## monoclinic GeSiO₄ in #4, pressure: 2 GPa
PBEsol results
electron effective mass: 0.53 m_e

## trigonal YScInN₃ in #156
LDA results
electron effective mass: 0.48 m_e

## monoclinic Ga₃AlO₆ in #8, strained +4.5% in shear between [100] and [010]
WC results
electron effective mass: 0.26 m_e

## rhombohedral aluminium carbide, +1.2% (11-20) biaxial strain
PBE results
remark: doubtful
electron effective mass: 0.35 m_e

## tetragonal CaCu₂O₄ in #88, -4.5% equibiaxial strain in (001), other strain components zero
BLYP+D3 results
electron effective mass: 2.48 m_e

## tetragonal lithium zinc niobate in #91, uniaxial [001] strain of -0.8%
vdW-DF-cx results
electron effective mass: 0.91 m_e

## Y3Sc3InN7 in R3m
PBE results
electron effective mass: 0.31 m_e

## monoclinic Ga₃AlAs₄ in #6
SCAN results
electron effective mass: 0.05 m_e

## orthorhombic CdZn₂Te₃ in #20, +2.25% (100) biaxial strain
revPBE+D3 results
electron effective mass: 0.08 m_e

## rhombohedral yttria in #167, -0.75% (0001) biaxial strain
PBE results
electron effective mass: 0.49 m_e

## AlBN2 in P-6m2, at 2 GPa
LDA results
electron effective mass: 0.57 m_e

## monoclinic zinc metasilicate in #8, +1% (001) biaxial strain
PBE+D4 results
electron effective mass: 0.31 m_e

## ScPb2NbO6 in Pmm2
PBE results
remark: doubtful
electron effective mass: 0.96 m_e

## triclinic Cs₂SiTe₄ in #2
PBE results
electron effective mass: 1.06 m_e

## RbKCa2F6 in Fm-3m, +1% uniaxial strain along [001]
r2SCAN+D4 results
electron effective mass: 0.54 m_e

## vacancy-ordered double perovskite cesium chloroplatinate in #225, uniaxial [111] strain of +1%
LDA results
electron effective mass: 0.79 m_e

## rhombohedral ScInO₃ in #155, -1% (0001) biaxial strain
PBE results
electron effective mass: 0.35 m_e

## cubic perovskite lead metastannate in #221, ε = +2% along [001], all other strain components zero
PBEsol results
electron effective mass: 0.23 m_e

## tetragonal BaAl₂ZrO₆ in #123
PBEsol results
electron effective mass: 0.59 m_e

## NiAs-type magnesium telluride in #194, +2% (10-10) biaxial strain
BLYP results
electron effective mass: 0.27 m_e

## HfTiO4 in Pc, -1.5% biaxial strain in the (010) plane
PBEsol results
remark: doubtful
electron effective mass: 3.12 m_e

## orthorhombic silicon diselenide in #72, +1.5% (100) biaxial strain
PBEsol+D3(BJ) results
electron effective mass: 0.71 m_e

## hexagonal In₂SeS in #187
PBE+D3(BJ) results
electron effective mass: 0.10 m_e

## SnSi6C7 in R3m, -1% biaxial strain in the (11-20) plane
PBE results
electron effective mass: 0.41 m_e

## K2ScCuI6 in Fm-3m
PBEsol results
electron effective mass: 0.51 m_e

## rhombohedral lead metaniobate in #146, -0.5% (0001) biaxial strain
r²SCAN results
electron effective mass: 4.48 m_e

## rhombohedral Mg₅Zn₂O₇ in #166
PBEsol results
electron effective mass: 0.32 m_e

## β-indium monoselenide, -4.5% equibiaxial strain in (0001), other strain components zero
r2SCAN+D3(BJ)-ATM results
electron effective mass: 0.14 m_e
measured: unstrained InSe (phase not stated): electron mass = 0.143 m_e

## GaAl6PAs6 in Imm2, +4.5% shear strain between [010] and [100]
LAK results
electron effective mass: 0.40 m_e

## rhombohedral LaYGa₂O₆ in #155
PBEsol results
electron effective mass: 0.48 m_e

## monoclinic HfO2 in P21/c, at 7.5 GPa
PBEsol results
electron effective mass: 1.28 m_e

## triclinic SbTiNbO₆ in #2, +1% equibiaxial strain in (001), other strain components zero
PBEsol results
remark: doubtful: the result may have an error that comes from the set-up or the analysis
electron effective mass: 1.34 m_e